Mg2Zn4GeO8 (I4/mmm) by SCAN+rVV10 -> energy of mixing from Mg6GeO8 and Zn6GeO8 in the Fm-3m structure -2.572 meV/atom